DFT results

Compound, Symmetry, System, Theory, Density of states N(E) averaged over approximately EF ± 0.4 eV [states/eV per atom]
tetragonal Pt3Al, "P4/mbm, No. 127", "Zn_Pt defect (site 1 of 3), 8.33% Zn", PW91, 0.372